Simulation summary

compound & space group & system & functional & remark & result \\
\hline
Si0.5Ge0.5(100)-(2×1) with one Cl per dimer atom & - & etch step (*Si)SiCl3 + HCl(g) → *SiH + SiCl4(g) (HCl breaking the last Si-Si back bond; once the site has reacted with 2 HCl), 1.22 nm² supercell & transition-state theory on RPBE//r2SCAN+rVV10 & r2SCAN+rVV10 missed its lab check on barriers; a higher saddle may lie on the way; a lower path may exist; includes the strain of a crowded layer; one random arrangement of the alloy & log10 of the reaction rate per free site (s⁻¹) from the gas at 1 Torr and 25 °C -35.3; log10 of the reaction rate per free site (s⁻¹) from the gas at 1 Torr and 250 °C -18.9; log10 of the reaction rate per free site (s⁻¹) from the gas at 1 Torr and 600 °C -10.0 \\
a single Rh adatom on bare β-Si3N4(0001) & - & - & transition-state theory on HSE06//r2SCAN+rVV10 with r2SCAN+rVV10's prefactor & the same calculation in r2SCAN+rVV10 missed its lab check on barriers; the surface is metastable, as it has a lower form & hopping rate per path in the easiest direction at 25 °C 1.2e-20 s⁻¹; hopping rate per path in the easiest direction at 100 °C 4.5e-14 s⁻¹; hopping rate per path in the easiest direction at 250 °C 1.4e-06 s⁻¹; hopping rate per path in the easiest direction at 400 °C 0.020 s⁻¹ \\
molybdenite (MoS2) & P6_3/mmc, #194 & pair made of oxygen at the sulfur position and hydrogen at an interstitial site (O_S–H_i), 2H polytype, at the measured lattice, charge +1, C3v symmetry, local vibrational mode: the 2nd highest of 3, a bend or wag of H across its bond to O, 2-fold degenerate & PBEsol & - & ω_harm 764 cm⁻¹ \\
clean InP(110) & - & reaction Al(CH3)3(g) → Al(CH3)2* + CH3* (dissociative adsorption; Al(CH3)2 goes to the P atom and CH3 to the In atom) at two bonded surface atoms (bare In and bare P), 1.47 nm² cell & r2SCAN+rVV10 & not checked against measurements & adsorption energy prior to reaction (negative values indicate binding) -1.45 eV; energy of reaction from isolated reactants to product -1.30 eV \\
Pt_5/W2N(001), tetragonal β-Mo2N prototype, unterminated & - & before reaction with the surface & r2SCAN+rVV10 & this method missed its lab check; rests on an intact structure that is metastable against reacting with the surface; the program warned about an electronic state; the slab's magnetism may be an artefact; the surface is metastable, as it has a lower form & energy of the heaped or upright form less the flat-lying form 2.66 eV \\
h-BN monolayer, free-standing, with a 21.8° tilt grain boundary of 5- and 7-membered rings with like-atom B-B bonds, and one Pb atom & - & at the site where it settles coming from above & r2SCAN+rVV10 & this method missed its lab check & z coordinate relative to the sheet's mid-plane 2.64 Å \\
Si(111), with one H on each top Si atom & - & ordered monolayer of the alkene C14H28 (Si-H* + R-CH=CH2 → Si-CH2CH2R*, R = dodecyl), 3.91 molecules per nm², 2 per cell & rev-vdW-DF2 & this kind of calculation missed its lab check; such changes were mostly too negative & change in work function after coating, taken as the vacuum-level step with band bending neglected -0.75 eV \\
3-hexyne adsorbed on hydroxylated monoclinic HfO2(-111), with 2.3 terminal OH and 2.3 bridging OH per nm² & - & molecular adsorption, coverage 0.76 nm⁻² & r2SCAN+rVV10 & - & Bader net charge on the adsorbed molecule or its fragments 0.03 e; vacuum level shift ΔE_vac due to adsorption -0.36 eV \\